Simulation summary

[HSE] tetragonal WRh2 (I4/mmm): Debye temperature (elastic) = 424.9 K
[GGA-PBEsol] monoclinic Tl2BaCd2Se4 (C2/m): Debye temperature (elastic) = 106.7 K
[GGA-PBEsol] KLiTlAs (R3m): Debye temperature (elastic) = 169.1 K
[r²SCAN] tetragonal Hf2MoPb (P4/mmm): Debye temperature (elastic) = 234.8 K
[PET-OMat-S (machine-learned potential)] orthorhombic MnNiSn (Cmcm): Debye temperature (elastic) = 236.4 K
[GAM] GdOH (R-3m): Debye temperature (elastic) = 375.9 K
[SevenNet-l3i5 (machine-learned potential)] TaCoNi2 (Pmmn): Debye temperature (elastic) = 318.3 K
[GGA-PBEsol] triclinic CuMnO2 (P-1): Debye temperature (elastic) = 402.3 K
[GGA-PBEsol] trigonal InAl3SbAs3 (P3m1): Debye temperature (elastic) = 300.9 K
[GGA-PBEsol] tetragonal Ta2Sn (I4/mmm): Debye temperature (elastic) = 315.6 K
[HSE] tetragonal V2Al (I4/mmm), at the lattice parameters of Nb2Al: Debye temperature (elastic) = 448.6 K
[r²SCAN] tetragonal TaAu (P4/mmm): Debye temperature (elastic) = 271.2 K